According to HSE06 on r2SCAN geometries, an In atom (bonded to 6 O; 3.01 Å from the defect) at interstitial H (charge -1; as a hydroxyl; nearest metals Ga at 2.3 Å, Zn at 2.5 Å, Ga at 2.6 Å, In at 2.8 Å and In at 2.8 Å) in amorphous indium gallium zinc oxide with an atomic ratio of In:Ga:Zn = 3:2:1 (remark: such values missed their lab check, which had only other elements; a learned potential made the glass; metals trap two of the electrons, and in HSE06 such forms are almost never as stable as charge +1; includes a lasting rearrangement of the glass; the sign means little, as η is near 1) has a QCC C_Q for In-115 of -337 MHz. According to HSE06 on r2SCAN+rVV10 geometries, an antiparallel bilayer of GaS in AbbA BaaB stacking (stacking listed bottom to top, anions in uppercase) (remark: not checked against measurements) has an energy of the top of the valence band measured from the vacuum level on the upper side, at 0.17 of the distance from Γ to K of -6.511 eV, a layer-projected weight of the valence band maximum (VBM) on layer 1 from the bottom of 50 %, a layer-projected weight of the valence band maximum (VBM) on layer 2 from the bottom of 50 %, an E_CBM(M) − E_vac (top side) of -3.674 eV, a layer 1 contribution to the CBM (layers counted from the bottom) of 50 % and a layer 2 contribution to the CBM (layers counted from the bottom) of 50 %.